Calculated properties

r2SCAN meta-GGA gives rutile magnesium difluoride in P4₂/mnm, tetragonal a net magnetic moment μ of 0.00 Bohr magnetons per atom.
r2SCAN meta-GGA predicts that AuSn₅Ge in Cm, monoclinic has a net magnetic moment μ of 0.00 Bohr magnetons per atom.
r2SCAN+rVV10 predicts that SrAg₂F₄ in I4/mmm, tetragonal has a net magnetic moment μ of 0.00 Bohr magnetons per atom.
r2SCAN+U gives Cu₃MgGeTc₃O₁₂ in R3, rhombohedral a net magnetic moment μ of 0.00 Bohr magnetons per atom.
r2SCAN meta-GGA gives Mo₂MnRu₃Al₂ in Pn3̄m, cubic a net magnetic moment μ of 0.00 Bohr magnetons per atom.
r2SCAN+rVV10 predicts that ZrWS₅ in Cmcm, orthorhombic has a net magnetic moment μ of 0.00 Bohr magnetons per atom.
r2SCAN+rVV10 predicts that ZrAs₂O₅ in C2/c, monoclinic has a net magnetic moment μ of 0.00 Bohr magnetons per atom.
r2SCAN meta-GGA gives NiAl₃Ge₃ in R3m, rhombohedral a net magnetic moment μ of 0.00 Bohr magnetons per atom.
HSE06 hybrid DFT gives ZnFe2S4 in Pc a net magnetic moment μ of 0.00 Bohr magnetons per atom.
r2SCAN+rVV10 predicts that Hf₂Se₅ in R3̄m, rhombohedral has a net magnetic moment μ of 0.00 Bohr magnetons per atom.
r2SCAN meta-GGA predicts that Zr₄MoC₅ in R3̄m, rhombohedral has a net magnetic moment μ of 0.00 Bohr magnetons per atom.
r2SCAN meta-GGA gives ScFeGa₃ in Pm3̄m, cubic (remark: the magnetic order is undecided) a net magnetic moment μ of 0.12 Bohr magnetons per atom.
r2SCAN+rVV10 gives SnSi₂O₅ in P1̄, triclinic a net magnetic moment μ of 0.00 Bohr magnetons per atom.
r2SCAN meta-GGA predicts that GaTiN2 in P63/mmc has a net magnetic moment μ of 0.00 Bohr magnetons per atom.
r2SCAN meta-GGA gives CuAsO₃ in C2/m, monoclinic a net magnetic moment μ of 0.00 Bohr magnetons per atom.
r2SCAN meta-GGA predicts that Gd₄O₅ in P3̄m1, trigonal (remark: the magnetic order is undecided) has a net magnetic moment μ of 0.42 Bohr magnetons per atom.
HSE06+D3 gives zinc telluride in R3m, rhombohedral a net magnetic moment μ of 0.00 Bohr magnetons per atom.
r2SCAN+rVV10 gives ScSn2Bi3 in Pm a net magnetic moment μ of 0.00 Bohr magnetons per atom.
r2SCAN meta-GGA predicts that BaCaSn2Sb4 in Pmc21 has a net magnetic moment μ of 0.00 Bohr magnetons per atom.
r2SCAN+rVV10 gives Ti₂WO₇ in P2/c, monoclinic a net magnetic moment μ of 0.00 Bohr magnetons per atom.
r2SCAN meta-GGA predicts that Ti₂VCoZnSi in Cmcm, orthorhombic (remark: the magnetic order is undecided) has a net magnetic moment μ of 0.02 Bohr magnetons per atom.
r2SCAN+U gives VAsO₃ in Pnma, orthorhombic a net magnetic moment μ of 0.40 Bohr magnetons per atom.
r2SCAN meta-GGA gives BaSnMoO6 in P42/mmc a net magnetic moment μ of 0.00 Bohr magnetons per atom.
r2SCAN meta-GGA gives Ir2Si3 in P21/m a net magnetic moment μ of 0.00 Bohr magnetons per atom.